Simulation summary

According to vdW-DF-cx, montroydite (HgO) (Pnma) (+3.38% shear, axes [100] and [001]) (remark: doubtful: it relaxed to a cell whose proportions differ from the given one's by over 8%; without LO-TO splitting) has a maximum zone-center phonon frequency (no LO-TO splitting) of 463 1/cm.